DFT results

crystal  space group  case  method  remark  result
AlN  -  P-for-Al substitution, net spin 0 μB at charge 0 and 1 μB at charge -1  r²SCAN  one charge is never the lowest (negative U)  configuration-coordinate difference ΔQ between the q = 0 and q = -1 equilibrium geometries 3.20 amu^½ Å; peak atomic displacement for the 0/-1 charge-state pair 0.49 angstrom
monoclinic HfO2  P21/c  Si on Hf's site next to a vacancy of O, on the O site with 3 Hf neighbours at a mean 2.08 Å, net spin 1 μB at charge +1 and 0 μB at charge 0, in a metastable form at charge 0  HISS  one charge is never the lowest (negative U)  configuration-coordinate difference ΔQ between the q = +1 and q = 0 equilibrium geometries 3.75 amu^½ Å; peak atomic displacement for the +1/0 charge-state pair 0.21 angstrom